Calculated properties

When germanium on the arsenic site (Ge$_{As}$) (site 1 of 3) in In$_2$Ga$_4$As$_5$Sb (space group C2) (on 1 of 10 sublattice sites) is calculated with r2SCAN, the calculated maximum gap around the Fermi energy is 0.212 eV and the calculated energy separation between the highest filled and lowest empty states is 0.000 eV.

We ran HSE12s on a neutral Ga-on-Al antisite (site 2 of 3) in Ga3Al3N2P4 (space group Pm) (24-atom cell) and found that its calculated maximum gap around the Fermi energy is 0.994 eV and its calculated energy separation between the highest filled and lowest empty states is 0.994 eV.